First-principles data

Calculations on an O vacancy near the interface of a-HfO$_2$ on ML WSe$_2$ (3-coordinated site (all Hf) in amorphous HfO$_2$, 3.2 Å away from interface 1) with r²SCAN+rVV10 (remark: one site in one model; shallow levels aren't counted; a nearby site is lower; a lower state of another sort isn't counted; the defect moves or rebonds away from this site; a lower structure may be missing) yield a thermodynamically stable charge state for a Fermi energy at the VBM of single-layer WSe$_2$ of 2 e and a charge state with the lowest formation energy for E$_F$ at the CBM of ML WSe$_2$ of 1 e.
With HISS, we obtain for an O vacancy near the interface of amorphous Al2O3 on monolayer WSe2 (4.9 Å into the amorphous Al2O3 from interface 2, at a site bonded to 3 Al) (remark: one site in one model; shallow levels aren't counted; a lower structure may be missing) a thermodynamically stable charge state for a Fermi energy at the VBM of single-layer WSe$_2$ of 2 e and a charge state with the lowest formation energy for E$_F$ at the CBM of ML WSe$_2$ of 0.00 e.